Relaxed structures from a DFT study of these cases, among others:
- a bilayer of GaSe-type GaInS2 (S-Ga-In-S from the bottom) on GaSe in AbbA BccB stacking; sites lettered from the bottom, anions in capitals, strained to a common lattice
- a bilayer of GaSe-type GaInS2 (S-Ga-In-S from the bottom) on GaSe in AbbA CaaC stacking; sites lettered from the bottom, anions in capitals, strained to a common lattice
- a bilayer of GaSe-type GaInS2 (S-Ga-In-S from the bottom) on GaSe midway between AbbA BccB and AbbA CaaC stacking; sites lettered from the bottom, anions in capitals, strained to a common lattice
- a bilayer of GaSe-type GaInS2 (S-Ga-In-S from the bottom) on GaSe in AbbA AbbA stacking; sites lettered from the bottom, anions in capitals, strained to a common lattice
- a bilayer of GaSe-type GaInS2 (S-Ga-In-S from the bottom) on GaSe sliding from AbbA BccB to AbbA CaaC stacking; sites lettered from the bottom, anions in capitals, strained to a common lattice
- a bilayer of GaSe-type GaInS2 (S-Ga-In-S from the bottom) on GaSe with its upper layer shifted 1/6 of the cell's long diagonal from AbbA AbbA stacking; sites lettered from the bottom, anions in capitals, strained to a common lattice
- a bilayer of GaSe-type GaInS2 (S-Ga-In-S from the bottom) on GaSe with its upper layer shifted 5/12 of the cell's long diagonal from AbbA AbbA stacking; sites lettered from the bottom, anions in capitals, strained to a common lattice
- a bilayer of GaSe-type GaInS2 (S-Ga-In-S from the bottom) on GaSe with its upper layer shifted 7/12 of the cell's long diagonal from AbbA AbbA stacking; sites lettered from the bottom, anions in capitals, strained to a common lattice

They can include metastable forms, forms that only their symmetry keeps from distorting, and reference structures, such as a clean host or a free molecule. Many lattices were held, and may come from another functional.

A free-standing sheet (3 Ga, 1 In, 2 S and 2 Se atoms), relaxed in r2SCAN+rVV10:
8
Lattice="3.2308 -1.8653 0 3.2308 1.8653 0 0 0 27" pbc="T T F"
Se 0 0 6.715
Ga 2.154 0 7.887
Ga 2.154 0 10.319
Se 0 0 11.492
S 0 0 15.399
Ga 2.154 0 16.412
In 2.154 0 19.032
S 0 0 20.284

A free-standing sheet (3 Ga, 1 In, 2 S and 2 Se atoms), relaxed in r2SCAN+rVV10 with the layers' lateral shift held:
8
Lattice="3.2308 -1.8653 0 3.2308 1.8653 0 0 0 27" pbc="T T F"
Se 0.011 0 6.867
Ga 2.165 0 8.039
Ga 2.145 0 10.471
Se 6.449 0 11.644
S 1.096 0 15.247
Ga 3.245 0 16.26
In 3.214 0 18.88
S 1.06 0 20.132

A free-standing sheet (3 Ga, 1 In, 2 S and 2 Se atoms), relaxed in r2SCAN+rVV10:
8
Lattice="3.2308 -1.8653 0 3.2308 1.8653 0 0 0 27" pbc="T T F"
Se 0 0 7.064
Ga 2.154 0 8.236
Ga 2.154 0 10.667
Se 0 0 11.839
S 2.154 0 15.051
Ga 4.308 0 16.064
In 4.308 0 18.684
S 2.154 0 19.936

A free-standing sheet (3 Ga, 1 In, 2 S and 2 Se atoms), relaxed in r2SCAN+rVV10 with the layers' lateral shift held:
8
Lattice="3.2308 -1.8653 0 3.2308 1.8653 0 0 0 27" pbc="T T F"
Se 6.456 0 7.03
Ga 2.149 0 8.202
Ga 2.159 0 10.633
Se 0.005 0 11.805
S 2.686 0 15.085
Ga 4.844 0 16.098
In 4.851 0 18.718
S 2.697 0 19.97

A free-standing sheet (3 Ga, 1 In, 2 S and 2 Se atoms), relaxed in r2SCAN+rVV10 with the layers' lateral shift held:
8
Lattice="3.2308 -1.8653 0 3.2308 1.8653 0 0 0 27" pbc="T T F"
Se 6.46 0 6.999
Ga 2.152 0 8.171
Ga 2.156 0 10.603
Se 0 0 11.774
S 3.232 0 15.116
Ga 5.388 0 16.129
In 5.382 0 18.748
S 3.229 0 20

A free-standing sheet (3 Ga, 1 In, 2 S and 2 Se atoms), relaxed in r2SCAN+rVV10 with the layers' lateral shift held:
8
Lattice="3.2308 -1.8653 0 3.2308 1.8653 0 0 0 27" pbc="T T F"
Se 0.003 0 7.027
Ga 2.157 0 8.199
Ga 2.153 0 10.63
Se 6.457 0 11.801
S 3.778 0 15.089
Ga 5.932 0 16.101
In 5.914 0 18.721
S 3.761 0 19.973

A free-standing sheet (3 Ga, 1 In, 2 S and 2 Se atoms), relaxed in r2SCAN+rVV10:
8
Lattice="3.2308 -1.8653 0 3.2308 1.8653 0 0 0 27" pbc="T T F"
Se 0 0 7.059
Ga 2.154 0 8.231
Ga 2.154 0 10.663
Se 0 0 11.833
S 4.308 0 15.057
Ga 0 0 16.069
In 0 0 18.689
S 4.308 0 19.941

A free-standing sheet (3 Ga, 1 In, 2 S and 2 Se atoms), relaxed in r2SCAN+rVV10 with the layers' lateral shift held:
8
Lattice="3.2308 -1.8653 0 3.2308 1.8653 0 0 0 27" pbc="T T F"
Se 6.452 0 6.867
Ga 2.145 0 8.039
Ga 2.16 0 10.47
Se 0.012 0 11.643
S 5.369 0 15.248
Ga 1.065 0 16.261
In 1.091 0 18.88
S 5.399 0 20.132

A free-standing sheet (3 Ga, 1 In, 2 S and 2 Se atoms), relaxed in rev-vdW-DF2:
8
Lattice="3.2551 -1.8793 0 3.2551 1.8793 0 0 0 27" pbc="T T F"
Se 0 0 6.713
Ga 2.17 0 7.907
Ga 2.17 0 10.357
Se 0 0 11.552
S 0 0 15.356
Ga 2.17 0 16.387
In 2.17 0 19.022
S 0 0 20.287

A free-standing sheet (3 Ga, 1 In, 2 S and 2 Se atoms), relaxed in rev-vdW-DF2 with the layers' lateral shift held:
8
Lattice="3.2551 -1.8793 0 3.2551 1.8793 0 0 0 27" pbc="T T F"
Se 0.014 0 6.855
Ga 2.184 0 8.049
Ga 2.158 0 10.499
Se 6.494 0 11.694
S 1.104 0 15.214
Ga 3.269 0 16.245
In 3.239 0 18.88
S 1.069 0 20.145

A free-standing sheet (3 Ga, 1 In, 2 S and 2 Se atoms), relaxed in rev-vdW-DF2:
8
Lattice="3.2551 -1.8793 0 3.2551 1.8793 0 0 0 27" pbc="T T F"
Se 0 0 7.052
Ga 2.17 0 8.246
Ga 2.17 0 10.696
Se 0 0 11.89
S 2.17 0 15.017
Ga 4.34 0 16.048
In 4.34 0 18.684
S 2.17 0 19.949

A free-standing sheet (3 Ga, 1 In, 2 S and 2 Se atoms), relaxed in rev-vdW-DF2 with the layers' lateral shift held:
8
Lattice="3.2551 -1.8793 0 3.2551 1.8793 0 0 0 27" pbc="T T F"
Se 6.502 0 7.017
Ga 2.162 0 8.21
Ga 2.178 0 10.66
Se 0.008 0 11.854
S 2.704 0 15.053
Ga 4.879 0 16.084
In 4.889 0 18.719
S 2.718 0 19.984

A free-standing sheet (3 Ga, 1 In, 2 S and 2 Se atoms), relaxed in rev-vdW-DF2 with the layers' lateral shift held:
8
Lattice="3.2551 -1.8793 0 3.2551 1.8793 0 0 0 27" pbc="T T F"
Se 6.508 0 6.987
Ga 2.167 0 8.18
Ga 2.174 0 10.63
Se 0.001 0 11.824
S 3.256 0 15.083
Ga 5.429 0 16.114
In 5.422 0 18.749
S 3.253 0 20.014

A free-standing sheet (3 Ga, 1 In, 2 S and 2 Se atoms), relaxed in rev-vdW-DF2 with the layers' lateral shift held:
8
Lattice="3.2551 -1.8793 0 3.2551 1.8793 0 0 0 27" pbc="T T F"
Se 0.004 0 7.012
Ga 2.174 0 8.205
Ga 2.169 0 10.655
Se 6.504 0 11.848
S 3.807 0 15.058
Ga 5.977 0 16.089
In 5.958 0 18.724
S 3.788 0 19.989

A free-standing sheet (3 Ga, 1 In, 2 S and 2 Se atoms), relaxed in rev-vdW-DF2:
8
Lattice="3.2551 -1.8793 0 3.2551 1.8793 0 0 0 27" pbc="T T F"
Se 0 0 7.04
Ga 2.17 0 8.234
Ga 2.17 0 10.684
Se 0 0 11.877
S 4.34 0 15.029
Ga 0 0 16.06
In 0 0 18.696
S 4.34 0 19.961

A free-standing sheet (3 Ga, 1 In, 2 S and 2 Se atoms), relaxed in rev-vdW-DF2 with the layers' lateral shift held:
8
Lattice="3.2551 -1.8793 0 3.2551 1.8793 0 0 0 27" pbc="T T F"
Se 6.498 0 6.854
Ga 2.158 0 8.047
Ga 2.179 0 10.497
Se 0.015 0 11.692
S 5.405 0 15.216
Ga 1.069 0 16.247
In 1.103 0 18.882
S 5.443 0 20.147

A free-standing sheet (3 Ga, 1 In, 2 S and 2 Se atoms), relaxed in optB86b-vdW:
8
Lattice="3.2465 -1.8744 0 3.2465 1.8744 0 0 0 27" pbc="T T F"
Se 0 0 6.716
Ga 2.164 0 7.913
Ga 2.164 0 10.358
Se 0 0 11.557
S 0 0 15.35
Ga 2.164 0 16.384
In 2.164 0 19.014
S 0 0 20.284

A free-standing sheet (3 Ga, 1 In, 2 S and 2 Se atoms), relaxed in optB86b-vdW with the layers' lateral shift held:
8
Lattice="3.2465 -1.8744 0 3.2465 1.8744 0 0 0 27" pbc="T T F"
Se 0.015 0 6.857
Ga 2.179 0 8.054
Ga 2.152 0 10.499
Se 6.476 0 11.697
S 1.101 0 15.209
Ga 3.261 0 16.243
In 3.23 0 18.873
S 1.065 0 20.143

A free-standing sheet (3 Ga, 1 In, 2 S and 2 Se atoms), relaxed in optB86b-vdW:
8
Lattice="3.2465 -1.8744 0 3.2465 1.8744 0 0 0 27" pbc="T T F"
Se 0 0 7.051
Ga 2.164 0 8.248
Ga 2.164 0 10.693
Se 0 0 11.89
S 2.164 0 15.016
Ga 4.329 0 16.049
In 4.329 0 18.68
S 2.164 0 19.95

A free-standing sheet (3 Ga, 1 In, 2 S and 2 Se atoms), relaxed in optB86b-vdW with the layers' lateral shift held:
8
Lattice="3.2465 -1.8744 0 3.2465 1.8744 0 0 0 27" pbc="T T F"
Se 6.485 0 7.015
Ga 2.156 0 8.211
Ga 2.172 0 10.657
Se 0.008 0 11.854
S 2.697 0 15.052
Ga 4.866 0 16.085
In 4.876 0 18.716
S 2.712 0 19.986

A free-standing sheet (3 Ga, 1 In, 2 S and 2 Se atoms), relaxed in optB86b-vdW with the layers' lateral shift held:
8
Lattice="3.2465 -1.8744 0 3.2465 1.8744 0 0 0 27" pbc="T T F"
Se 6.491 0 6.988
Ga 2.162 0 8.184
Ga 2.169 0 10.629
Se 0.001 0 11.826
S 3.248 0 15.079
Ga 5.415 0 16.113
In 5.408 0 18.743
S 3.244 0 20.013

A free-standing sheet (3 Ga, 1 In, 2 S and 2 Se atoms), relaxed in optB86b-vdW with the layers' lateral shift held:
8
Lattice="3.2465 -1.8744 0 3.2465 1.8744 0 0 0 27" pbc="T T F"
Se 0.004 0 7.01
Ga 2.168 0 8.207
Ga 2.163 0 10.652
Se 6.487 0 11.848
S 3.797 0 15.057
Ga 5.961 0 16.09
In 5.942 0 18.721
S 3.778 0 19.99

A free-standing sheet (3 Ga, 1 In, 2 S and 2 Se atoms), relaxed in optB86b-vdW:
8
Lattice="3.2465 -1.8744 0 3.2465 1.8744 0 0 0 27" pbc="T T F"
Se 0 0 7.04
Ga 2.164 0 8.236
Ga 2.164 0 10.681
Se 0 0 11.877
S 4.329 0 15.028
Ga 0 0 16.061
In 0 0 18.692
S 4.329 0 19.962

A free-standing sheet (3 Ga, 1 In, 2 S and 2 Se atoms), relaxed in optB86b-vdW with the layers' lateral shift held:
8
Lattice="3.2465 -1.8744 0 3.2465 1.8744 0 0 0 27" pbc="T T F"
Se 6.48 0 6.855
Ga 2.152 0 8.051
Ga 2.174 0 10.496
Se 0.015 0 11.694
S 5.391 0 15.212
Ga 1.066 0 16.246
In 1.1 0 18.876
S 5.429 0 20.146

A free-standing sheet (3 Ga, 1 In, 2 S and 2 Se atoms), relaxed in LDA:
8
Lattice="3.1902 -1.8419 0 3.1902 1.8419 0 0 0 27" pbc="T T F"
Se 0 0 6.804
Ga 2.127 0 7.982
Ga 2.127 0 10.385
Se 0 0 11.565
S 0 0 15.338
Ga 2.127 0 16.357
In 2.127 0 18.939
S 0 0 20.196

A free-standing sheet (3 Ga, 1 In, 2 S and 2 Se atoms), relaxed in LDA with the layers' lateral shift held:
8
Lattice="3.1902 -1.8419 0 3.1902 1.8419 0 0 0 27" pbc="T T F"
Se 0.009 0 6.948
Ga 2.136 0 8.126
Ga 2.119 0 10.529
Se 6.37 0 11.709
S 1.075 0 15.193
Ga 3.198 0 16.213
In 3.181 0 18.795
S 1.053 0 20.052

A free-standing sheet (3 Ga, 1 In, 2 S and 2 Se atoms), relaxed in LDA:
8
Lattice="3.1902 -1.8419 0 3.1902 1.8419 0 0 0 27" pbc="T T F"
Se 0 0 7.189
Ga 2.127 0 8.366
Ga 2.127 0 10.77
Se 0 0 11.949
S 2.127 0 14.952
Ga 4.254 0 15.972
In 4.254 0 18.556
S 2.127 0 19.812

A free-standing sheet (3 Ga, 1 In, 2 S and 2 Se atoms), relaxed in LDA with the layers' lateral shift held:
8
Lattice="3.1902 -1.8419 0 3.1902 1.8419 0 0 0 27" pbc="T T F"
Se 6.373 0 7.146
Ga 2.119 0 8.324
Ga 2.134 0 10.727
Se 0.008 0 11.906
S 2.652 0 14.995
Ga 4.783 0 16.015
In 4.79 0 18.598
S 2.663 0 19.855

A free-standing sheet (3 Ga, 1 In, 2 S and 2 Se atoms), relaxed in LDA with the layers' lateral shift held:
8
Lattice="3.1902 -1.8419 0 3.1902 1.8419 0 0 0 27" pbc="T T F"
Se 6.378 0 7.111
Ga 2.124 0 8.289
Ga 2.13 0 10.692
Se 0.001 0 11.871
S 3.192 0 15.03
Ga 5.321 0 16.05
In 5.314 0 18.633
S 3.187 0 19.89

A free-standing sheet (3 Ga, 1 In, 2 S and 2 Se atoms), relaxed in LDA with the layers' lateral shift held:
8
Lattice="3.1902 -1.8419 0 3.1902 1.8419 0 0 0 27" pbc="T T F"
Se 0.003 0 7.138
Ga 2.13 0 8.316
Ga 2.125 0 10.719
Se 6.376 0 11.898
S 3.73 0 15.003
Ga 5.857 0 16.023
In 5.841 0 18.606
S 3.714 0 19.862

A free-standing sheet (3 Ga, 1 In, 2 S and 2 Se atoms), relaxed in LDA:
8
Lattice="3.1902 -1.8419 0 3.1902 1.8419 0 0 0 27" pbc="T T F"
Se 0 0 7.178
Ga 2.127 0 8.356
Ga 2.127 0 10.759
Se 0 0 11.937
S 4.254 0 14.963
Ga 0 0 15.983
In 0 0 18.567
S 4.254 0 19.823

A free-standing sheet (3 Ga, 1 In, 2 S and 2 Se atoms), relaxed in LDA with the layers' lateral shift held:
8
Lattice="3.1902 -1.8419 0 3.1902 1.8419 0 0 0 27" pbc="T T F"
Se 6.372 0 6.948
Ga 2.119 0 8.126
Ga 2.133 0 10.529
Se 0.009 0 11.709
S 5.305 0 15.194
Ga 1.053 0 16.213
In 1.074 0 18.796
S 5.329 0 20.052

A free-standing sheet (3 Ga, 1 In, 2 S and 2 Se atoms), relaxed in r2SCAN+rVV10 with the layers' lateral shift held:
8
Lattice="3.2308 -1.8653 0 3.2308 1.8653 0 0 0 27" pbc="T T F"
Se 3.23 1.854 6.946
Ga 2.152 -0.011 8.118
Ga 2.156 0.009 10.549
Se 3.232 -1.851 11.721
S 3.229 0.448 15.17
Ga 5.384 0.453 16.183
In 5.386 0.483 18.802
S 3.232 0.483 20.054
